Q: What does hybrid DFT (HSE06) give for a defect pair of a Mn atom occupying a Ga lattice site and a Mg atom occupying a Ga lattice site in GaN (charge -1, spin 2, about Cs symmetry, nucleus: Ga with 4 N at 1.92 to 1.95 Å, 3.21 Å from the atom with the most spin, mean of 2 alike) (remark: the isotropic part lacks core polarization)?
A: The ⁶⁹Ga isotropic hyperfine coupling is 13.0 MHz and the b(⁶⁹Ga) (axial hf term, A∥ = a + 2b) is 0.91 MHz.

Task: estimate the DD-PBE0 on HSE06 geometries result for a defect pair of a Hf atom occupying a Ga lattice site and a Ca atom occupying a Ga lattice site in β-Ga2O3 (space group C2/m) (charge +1, spin 1/2, on the Ga site with 6 O at a mean 2.00 Å and the Ga site with 6 O at a mean 2.00 Å, about C1 symmetry, nucleus: Ga with 6 O at 1.94 to 2.08 Å, 4.35 Å from the atom with the most spin) (remark: the isotropic part lacks core polarization).
Answer: ⁶⁹Ga isotropic hyperfine coupling -8.71 MHz and b(⁶⁹Ga) (axial hf term, A∥ = a + 2b) 0.76 MHz

Q: What does r2SCAN on HSE06 geometries give for O on As's site next to Si on Ga's site in zinc-blende GaAs (space group F-43m) (charge -1, spin 1/2, about Cs symmetry, nucleus: Ga with 4 As at 2.46 to 2.48 Å, 4.48 Å from the atom with the most spin, mean of 2 alike) (remark: this charge is never the stable one; the isotropic part lacks core polarization; in a test radical the isotropic part was over 25% off the all-electron value)?
A: The ⁶⁹Ga isotropic hyperfine coupling is 171 MHz and the b(⁶⁹Ga) (axial hf term, A∥ = a + 2b) is 6.19 MHz.